Calculated properties

According to r²SCAN+rVV10, Ag3 As2 Rb3 [R$\bar{3}$m, no. 166] has a net magnetic moment of 0.0 μB per atom. According to r2SCAN, Be1 Li2 Si1 [P6$_3$/mmc, no. 194] has a volume of 14 Å³ per atom.